Calculated properties

crystal; symmetry; method; remark; energy of mixing from Y2VIr3 and Y2VRh3 in the R-3m structure [meV/atom]
Y2VIrRh2; C2/m; LDA; doubtful: it includes the strain energy of another functional's geometry; -5.295